First-principles data

clean Mo(110), surface Mo atom (bonded to 10 Mo, and to 2 Cl of the adsorbate; 0.1 Å above the adsorbate-free surface's top heavy atom) beside the adsorbed product of the step MoCl4* → MoCl3* + Cl* (earlier: MoCl5 dissociates at its bond to Cl), coverage 0.89 per nm² by RPBE ΔSCF on r2SCAN+rVV10 geometries (remark: its lab check passed, but had no case like this; the product may have lower forms) -> Mo 3d5/2 core-electron binding energy (CEBE) from EF on a scale anchored to one measured line 227.83 eV, ΔEB(Mo 3d5/2) relative to the substrate line -0.06 eV